Simulation summary

* H-covered Si(001)-(2×1) whose reaction site has one C atom directly underneath, reaction PH3(g) + H* → PH2* + H2(g) (exchange with a surface group; the two bonds swap partners) at a surface Si atom, 2.36 nm² cell: transition-state theory on r²SCAN+rVV10 (remark: not checked against measurements) log10(rate/s⁻¹) per free site from the gas at 1 Torr, 400 °C -10.8, log10(rate/s⁻¹) per free site from the gas at 1 Torr, 600 °C -7.6, log10(rate/s⁻¹) per free site from the gas at 1 Torr, 800 °C -5.6, log10(rate/s⁻¹) per free site from the gas at 1 Torr, 1000 °C -4.1
* (001) twin interface in monoclinic ZrO<sub>2</sub>: DFT-HSE06 (remark: from thin grains and few k-points, so it can be tenths of an eV off; may depend on the cell's size) calculated gap energy E<sub>g</sub> 5.51 eV, E<sub>HOMO</sub> − E<sub>VBM</sub>,bulk -0.08 eV, E<sub>LUL</sub> − E<sub>CBM</sub>,bulk 0.18 eV
* a-In–Ga–Zn–O with cation ratio In:Ga:Zn = 4:1:1, O atom (bonded to 2 In, 1 Ga and 1 Zn at 1.89 to 2.37 Å), defect-free, quenched sample 2: LAK on r²SCAN geometries (remark: such values missed their lab check; a learned potential made the glass) ¹⁷O NMR quadrupolar coupling parameter C_Q 0.99 MHz
* (0001) surface of β-Si<sub>3</sub>N<sub>4</sub> terminated by NH<sub>2</sub> (6.0 nm⁻²) and NH (6.0 nm⁻²), etch step (*N)2(*NH)SiBr + HF(g) + H2O(g) → (*N)2(*NH)SiF + HBr(g) + H2O(g) (HF replacing Br, with H2O as the proton's relay), 1.50 nm² cell: rev-vdW-DF2//r²SCAN+rVV10 (remark: not checked against measurements) combined adsorption energy E<sub>ads</sub> of both molecules in the pre-reaction complex (negative if favourable) -1.14 eV, ΔE (separated reactants → separated products) -0.49 eV, ΔE (separated reactants → adsorbed products) -1.24 eV, combined desorption energy of the two volatile products 0.75 eV
* monoclinic HfO<sub>2</sub>, substitutional Y impurity at the Hf site, charge 0, spin 1/2, about C1 symmetry: DD-PBE0 on HSE06 geometries (remark: a lower, rearranged state exists) N↑ − N↓ summed over all Hf atoms -0.04 electrons, N↑ − N↓ summed over all O atoms 1.04 electrons, N↑ − N↓ summed over all Y atoms -0.01 electrons
* Σ7 (21-30)[0001] symmetric tilt grain boundary in hcp Re: DFT-r2SCAN min. Re-Re interatomic distance, d<sub>min</sub> 2.49 angstrom
* sphalerite-type GaN with La occupying 4.17% of the cation sublattice, stress-free, one quasi-random Ga46La2N48 cell: r²SCAN+rVV10 cell volume divided by the number of cation sites 23.29 Å³
* P-doped Σ17(530)[001] symmetric tilt grain boundary in bcc Mo, interstitial, 1.15 solute atoms per nm²: PBEsol + Landauer transport (remark: the same calculation in r2SCAN missed its lab check on pure metals' clean boundaries; may not be converged) increase in resistance-area product over the clean boundary -0.011 fΩ m², specific resistance 0.800 fΩ m², ⟨R⟩, average electron reflection probability 49.7 %, Landauer–Büttiker conductance per unit area 0.6216 ×10¹⁵ S/m²
* Ir(111) surface with a 1/4 ML (2×2) oxygen overlayer in fcc hollow sites, surface Ir atom (bonded to 9 Ir, and to N of the adsorbate; 1.0 Å below the adsorbate-free surface's top heavy atom; one of 2 alike) beside intact adsorbed Zr(NMe2)4, coverage 0.98 per nm²: r²SCAN+rVV10 shortest Ir–Ir bond length 2.69 angstrom, largest bonded Ir–Ir distance 2.86 angstrom, r(Ir_surf–N_ads) 2.16 angstrom
* gaseous MoCl3(NH2), name: amidotrichloromolybdenum: binary-encounter-Bethe (BEB) theory on Hartree-Fock orbitals with an ωB97M-V threshold (remark: not checked against measurements; Hartree-Fock's electronic state may differ from DFT's) electron-impact TICS at 10 eV 0.122 Å², electron-impact TICS at 12 eV 0.306 Å², electron-impact TICS at 15 eV 1.73 Å², electron-impact TICS at 20 eV 5.46 Å², electron-impact TICS at 30 eV 10.5 Å², electron-impact TICS at 50 eV 14.6 Å²
* one Ru atom on free-standing monolayer 1T-TiS2 with one S vacancy in the upper face, where it lands from above: r²SCAN+rVV10 (remark: this method missed its lab check) height above the mid-plane of the sheet 1.63 angstrom
* a-In–Ga–Zn–O with cation ratio In:Ga:Zn = 1:3:2, O atom (bonded to 1 In and 2 Ga; 3.62 Å from the defect) at an O vacancy holding one H (charge +1; as H on metal; the missing O was bonded to 2 In, 1 Ga and 1 Zn; nearest metals In at 2.1 Å, In at 2.2 Å, Ga at 2.2 Å, Zn at 2.6 Å and Zn at 3.6 Å): HSE06 on r²SCAN geometries (remark: such values missed their lab check; a learned potential made the glass) ¹⁷O NMR quadrupolar coupling parameter C_Q 4.91 MHz
* InGaZnO<sub>4</sub> (P2/m, No. 10), interstitial Ga, Ga and Zn ordered in rows, charge +2, spin 1/2, about Cs symmetry, nucleus: Ga with 4 O at 1.86 to 1.93 Å and 1 In at 2.47 Å, part of the defect, 2.47 Å from the atom with the most spin: DD-PBE0 on HSE06 geometries (remark: this charge is never the stable one) ⁶⁹Ga nuclear quadrupole coupling eQV_zz/h -19.2 MHz, spin density integrated over the atom's Voronoi cell 0.158 electrons
* 6.9 O atoms/nm² at the interface between CsCl-type NiAl(110) and CsCl-type NiAl(110), listed from the bottom up, close-packed rows parallel: PBEsol + Landauer transport (remark: the same calculation in r2SCAN missed its lab check on sharp joins of pure metals; an idealized interface) specific resistance 1.70 fΩ m², ⟨R⟩, average electron reflection probability 63.7 %, Landauer–Büttiker conductance per unit area 0.3744 ×10¹⁵ S/m²
* alpha-Al<sub>2</sub>O<sub>3</sub> (R-3c, No. 167), substitutional Zn impurity at the Al site, charge 0, spin 1/2, about C1 symmetry, nucleus: O with 4 Al at 1.86 to 1.99 Å, 2.65 Å from the atom with the most spin: PBEsol on HSE06 geometries (remark: not a gapped ground state in this method) a<sub>iso</sub>(¹⁷O) -2.90 MHz, oxygen-17 anisotropic hyperfine constant b, defined by A∥ = a + 2b -6.72 MHz, ¹⁷O quadrupole coupling constant 1.67 MHz, spin density integrated over the atom's Voronoi cell 0.042 electrons
* HfF<sub>4</sub>(100) + 1 HfF<sub>4</sub> unit, reaction Hf* + 4 F* + 2 SiBr4(g) → HfF2Br2(g) + 2 SiFBr3(g) at the added Hf atom (originally bonded to 6 F), 1.52 nm² cell: HSE06-D3(BJ)//r²SCAN+rVV10 (remark: r2SCAN+rVV10 missed its lab check on which materials etch) overall reaction energy, normalised to the number of atoms removed 1.10 eV
* C (Fd-3m, No. 227), As at a substitutional site complexed with Mg at a substitutional site, in its lowest form at each charge: DFT-HSE06 trace of the relaxation volume tensor for q = +1, E<sub>F</sub> at the VBM 17.0 Å³, relaxation volume in charge state +1 with the Fermi level at the conduction band minimum 17.8 Å³, strain derivative of the defect formation energy, dE_f/dε, for biaxial tension in the (001) plane, q = +1, E<sub>F</sub> at the VBM -878 meV/%, strain derivative of the defect formation energy for uniaxial stress along [110] (tensile strain positive), charge state +1, E<sub>F</sub> at the VBM, minimum over defect orientations -605 meV/%, upper limit over orientations of the formation energy vs. tensile strain slope, uniaxial stress along [110], charge +1, Fermi energy at the valence band edge -264 meV/%
* gaseous Al(CH3)ClF, 10 Pa in 100 Pa of N2: unimolecular rate theory on r²SCAN-D4//PBE0-D3(BJ) (remark: the same calculation in ωB97M-V missed its lab check on main-group rates) lg(k<sub>upper</sub> / s⁻¹) at 100 °C, one-step unimolecular decomposition, sum over channels -28.0, lg(k<sub>upper</sub> / s⁻¹) at 200 °C, one-step unimolecular decomposition, sum over channels -18.5, lg(k<sub>upper</sub> / s⁻¹) at 300 °C, one-step unimolecular decomposition, sum over channels -12.5, lg(k<sub>upper</sub> / s⁻¹) at 400 °C, one-step unimolecular decomposition, sum over channels -8.4, temperature for an upper-limit total one-step unimolecular decomposition rate of 0.01 s⁻¹ 680 °C
* diamond cubic Si, Tc at a substitutional site, charge 0, spin 1/2, about D2d symmetry, nucleus: Si with 4 Si at 2.36 Å, 7.69 Å from the atom with the most spin, mean of 4 alike: PBEsol on HSE06 geometries (remark: another electronic state than HSE06's; not a gapped ground state in this method; the isotropic part lacks core polarization) ²⁹Si a<sub>iso</sub> 0.15 MHz, anisotropic HF interaction constant b for ²⁹Si (defined by A∥ = a + 2b) 0.23 MHz
* an isolated pair of neutral B and W atoms, lowest electronic state found, relative to the separate atoms: scalar-relativistic ωB97M-V (remark: not checked against measurements; lacks spin-orbit coupling, which matters here) interatomic potential energy U(r) at r = 1.3 Å 6.352 eV, interatomic potential energy U(r) at r = 1.4 Å 2.342 eV, interatomic potential energy U(r) at r = 1.5 Å -0.016 eV, interatomic potential energy U(r) at r = 1.6 Å -1.136 eV, interatomic potential energy U(r) at r = 1.8 Å -2.266 eV
* organosilicate glass (SiCOH) in porous form (methyl:Si = 2:3, cell formula Si<sub>27</sub>C<sub>18</sub>O<sub>45</sub>H<sub>54</sub>), one Xe atom, at one cell's bottleneck, centred 2.45 Å from the nearest atom of the undisturbed glass, closest contact Xe to H 2.88 Å: PBE0-D3(BJ) on r²SCAN+rVV10 geometries (remark: not checked against measurements; the glass is a bond-switching model; the top is approximate, as no saddle converged) permeation energy barrier ΔE<sub>perm</sub> (top of the easiest pathway through the glass, with the free gas as zero) -0.12 eV, activation energy for diffusion, from the most stable site to the top of the easiest path through the glass 0.24 eV
* Ti at the coincidence-site interface formed by Mo(110) and wurtzite-type AlN(000-1) with N termination, one solute atom per 0.84 nm², matched at 6:5 surface cells, rotated by 19.5°, AlN strained by 1.4% and -0.6%: DFT-PBEsol (remark: the same calculation in r2SCAN missed its lab check; an idealized interface, with no sites tried inside the AlN; includes a transfer of charge that parted faces wouldn't have) Δ(2γ_int) per solute atom in the Rice-Wang model, solute on the AlN fracture surface (negative = embrittling) -4.98 eV
* reaction Si2* → 2 Si* on Ru/Si-terminated CsCl-type RuSi(110): RPBE//rev-vdW-DF2 (remark: not checked against measurements) reaction energy at infinite separation of the adsorbed species 0.37 eV
* gaseous InCl2(NH2), name: amidodichloroindium: r²SCAN-D4//ωB97X-D3(BJ) (remark: not checked against measurements) IP_vert 9.86 eV, adiabatic ionization energy 9.21 eV, vertical electron affinity (VEA) 0.61 eV, EA_adiab 1.88 eV, anion vertical detachment energy 3.01 eV
* Si-doped 180° (100) domain wall (Si on the Hf site) in the polar orthorhombic Pca2_1 phase of HfO<sub>2</sub>, with the tetragonal pattern kept and the polar layers in register, charge 0, defect at (0.5, 0, 0.5) of the non-polar parent's cell, one defect per 51 Å² of wall, wall moving with oxygen staying in its cation tetrahedron: r²SCAN+rVV10 (remark: not checked against measurements; depends on the cell's width) domain-wall motion barrier without the defect, for the same wall area 0.308 eV
* gaseous PMe2(OtBu)⁺, doublet, cation of: (tert-butoxy)dimethylphosphine: ωB97X-D3(BJ) P(center)–C(ligand) distance 1.786 angstrom, r(P-O) 1.551 angstrom, carbon–phosphorus–carbon angle 111 degrees, minimum C-P-O angle 106 degrees, widest angle at phosphorus between P–C and P–O bonds 115 degrees
* wurtzite AlN doped with 16.7% B on the cation sites, stress-free, one quasi-random Al40B8N48 cell: r²SCAN+rVV10 low-frequency dielectric constant for E ⊥ c, clamped cell 8.67, static dielectric constant along c at fixed strain 10.05
* Os<sub>2</sub>Al<sub>3</sub> (I4/mmm, No. 139), interstitial Os: DFT-PBEsol (remark: not checked against measurements; its lowest form is Os on Al's site plus Al interstitial; uses lower magnetic states in which it wasn't relaxed) effective defect formation energy in the stoichiometric compound at 300 °C 6.37 eV, association energy (positive if bound) for Os on Al's site and Al interstitial 0.12 eV
* bare CoSi2(111), ending in a Si-Co-Si trilayer, N atom (bonded to 2 C and Sn, and to Si of the surface; N-C 1.46 to 1.47 Å, N-Sn 2.46 Å, N-surface Si 1.86 Å; one of 2 alike) of intact adsorbed Sn(NMe2)4, coverage 0.91 per nm²: RPBE ΔSCF on r²SCAN+rVV10 geometries (remark: its lab check passed, but had no case like this; partly dissociated, with a bond stretched by over 18%; at best metastable, as a reacted form is lower) N 1s core-level binding energy (CLBE, Fermi-level reference, aligned to one measured peak) 398.53 eV
* (101) surface of α-cristobalite SiO<sub>2</sub> with a single-silanol density of 4.9 nm⁻², etch step (*CH2)(*O)2SiF + HF(g) + HF(g) → (*CH2)(*O)SiF2 + *OH + HF(g) (HF breaking the Si-O back bond, with a second HF as the proton's relay; CH2 in place of one of the site's O neighbours), 1.63 nm² cell: r²SCAN+rVV10 E<sub>HOMO</sub> − E<sub>vac</sub> of the slab (after the step, any gaseous product desorbed) -8.06 eV, lowest unoccupied energy level of the slab relative to vacuum after the reaction step and removal of any gaseous product -1.51 eV, shift in the out-of-plane dipole per cell relative to the pre-step surface (positive toward vacuum, after reaction and loss of any volatile product) -0.01 e Å
* reaction of gaseous NbCl<sub>5</sub> with 13/12 Si<sub>3</sub>H<sub>8</sub>(g) to give solid NbSi<sub>2</sub>, 5/4 SiCl<sub>4</sub>(g) and 13/3 H<sub>2</sub>(g): ωB97M(2) with measured sublimation enthalpies and rev-vdW-DF2's formation energy of the solid (remark: the same calculation in ωB97M-V missed its lab check) Δ<sub>r</sub>H(298 K) -3.75 eV
* clean Cu(100), ordered monolayer of the sulfonic acid C18H38O3S (R-SO3H → RSO3* + ½ H2, R = octadecyl), 3.94 molecules per nm², 1 per cell: rev-vdW-DF2 (remark: not checked against measurements) average reaction energy per adsorbate (uncoated surface and gas as reference, negative = favourable) -2.76 eV, area-normalized reaction energy with respect to the uncoated substrate and the vapor (negative values favorable) -10.9 eV/nm², substrate workfunction (WF) before SAM deposition 4.86 eV